Calculated properties

crystal	symmetry	system	functional	remark	result	experimental value
MnCd3Te4	#25	biaxially strained by +3% in the (001) plane	GGA-PBEsol	-	me* 0.12 m₀	-
Al5InN6	#8	(100) in-plane biaxial strain of +2.4%, no out-of-plane cell relaxation	vdW-DF-cx	doubtful	harmonic mean of the directional hole effective masses 0.927 m₀	-
NaO	#189	-	LAK	-	computed Eg^dir 2.987 eV	-
NiPtSi2	#31	biaxially strained by +3% in the (010) plane	LDA	-	average DOS within approximately ±0.2 eV of the Fermi level 0.345 states/eV per atom	-
AlV3O6	#146	-	MACE-MPA-0 (machine-learned potential)	-	lowest optical-branch frequency at the BZ center (negative for an imaginary mode) -55.60 1/cm	-
Al2AsSb	#160	-	PET-OMAD-S (machine-learned potential)	-	bulk modulus K 57 GPa	-
Al3AsSb2	I-4m2	-	PET-OMAD-S (machine-learned potential)	without LO-TO splitting	highest Γ-point phonon frequency 343 1/cm	-
PbBi3	#8	-	AM05	doubtful	average electron speed at the Fermi level 8.413 10⁵ m/s	-
CrW3NbN5	#156	biaxially strained by -1.5% in the (0001) plane	GGA-PBE	-	average DOS within approximately ±0.2 eV of the Fermi level 0.571 states/eV per atom; spin polarisation near the Fermi level 20.82 %; energy difference ΔE with respect to the unstrained lattice 10.05 meV/atom; average in-plane normal stress (+ tensile, − compressive) -10.62 GPa	-
Ni4CoRu3	#10	[001], [010] shear strain component = +3.38%	GGA-PBEsol	-	magnetic moment 0.35 μB/atom	-
Ir2Pb2O5	#123	-	GGA-PBEsol	doubtful	average DOS within approximately ±0.2 eV of the Fermi level 0.603 states/eV per atom	-
NbTa2VO8	#35	(001) in-plane biaxial strain of +2%, no out-of-plane cell relaxation	GGA-PBEsol	-	magnetic moment 0.27 μB/atom	-
InTaS2	#187	-	GGA-PBE	-	formation enthalpy -0.93 eV/atom	-
Mn	#229	-	GGA-PBEsol	not the ground state	average DOS within approximately ±0.2 eV of the Fermi level 2.018 states/eV per atom; average electron speed at the Fermi level 2.886 10⁵ m/s; spin polarisation near the Fermi level 36.78 %; VRH shear modulus G 51.82 GPa; VRH Young's modulus 145.7 GPa; elastic stiffness c11 266.6 GPa	Mn (I-43m): shear modulus 80 GPa, Young's modulus 191 GPa (293 K, annealed)
Al7GaP8	#160	biaxially strained by +1% in the (11-20) plane	GGA-PBEsol	doubtful	me* 0.33 m₀	-
AlGa2P2As	#156	uniaxially strained by +2% along [1-100]	GW (G0W0@PBE)	-	computed band-gap energy 1.91 eV	-